Within r²SCAN, inverse perovskite InNSc$_{3}$ (+1% uniaxial deformation along [001]) is found to have an optical reflectivity at a wavelength of 589 nm of 45.01 %, an index of refraction n for 589 nm light of 3.402, an extinction coefficient k at 589 nm of 2.317, an index of refraction n for 193 nm light of 1.160 and an extinction coefficient k at 193 nm of 2.051. Within mBJ, Ca2OsBiO6 [R-3] is found to have a net spin moment of 0.30 Bohr magnetons per atom. Co$_{6}$W [I4/mmm] was studied in PET-OMat-S (machine-learned potential), where its bulk modulus B$_{0}$ equals 208 GPa. Pt$_{3}$Ta [I4/mmm] was studied in r²SCAN, where its DOS within ~0.2 eV of E$_{F}$ equals 0.307 states/eV per atom, its VRH shear modulus G equals 114.6 GPa, its Young's modulus (Voigt–Reuss–Hill average) equals 302.7 GPa, its single-crystal elastic constant C11 equals 397.2 GPa, its single-crystal elastic constant C12 equals 248.0 GPa and its single-crystal elastic constant C13 equals 215.3 GPa. Within r²SCAN, B$_{2}$Ba$_{2}$CuO$_{6}$ [R$\bar{3}$m] is found to have a formation energy from the elements of -2.54 eV per atom. Within GGA-PBEsol, Ni$_{2}$Si$_{3}$V [P$\bar{4}$m2] is found to have an atomic volume of 13.1 Å³ per atom. Within HSE, GeS$_{6}$Sn$_{2}$ [R$\bar{3}$] (at 1 GPa) is found to have a calculated band-gap energy of 2.00 eV. Mg$_{4}$O$_{8}$SnTi [P$\bar{1}$] was studied in r²SCAN, where its formation energy from the elements equals -2.78 eV per atom.